With r2SCAN molecular dynamics, we obtain for the recoil ejection of Cl from the surface of initially bare TiN(100), then modified (N replaced by 3 Cl: 2.8 per nm²) (0.71 nm² slab at 0 K, outermost Cl with 2 bonds to substrate Ti, launched at 6.832 eV along the outward normal, single run) (remark: the fragment may still share charge with the slab where its flight was stopped) a force pulling the Cl atom back toward the surface at 75.65 fs of 0.97 eV/Å, a force pulling the Cl atom back toward the surface at 93.2 fs of 0.59 eV/Å and a force pulling the Cl atom back toward the surface at 109.17 fs of 0.31 eV/Å.
With r2SCAN molecular dynamics, we obtain for the recoil ejection of Cl from the surface of H-passivated Si(100)-2×1 (one H on every dimer atom) after H-to-Cl exchange at an areal density of 5.1 nm⁻² (5.07 eV primary knock-on atom Cl in the topmost position, 1 Cl–Si bond to the slab, directed along the normal toward vacuum, 1.18 nm² cell, 0 K, one simulation) a force pulling the Cl atom back toward the surface at 10.16 fs of 2.68 eV/Å, a force pulling the Cl atom back toward the surface at 22.5 fs of 2.37 eV/Å, a force pulling the Cl atom back toward the surface at 37.9 fs of 1.87 eV/Å, a force pulling the Cl atom back toward the surface at 55.5 fs of 1.11 eV/Å and a force pulling the Cl atom back toward the surface at 81.9 fs of 0.40 eV/Å.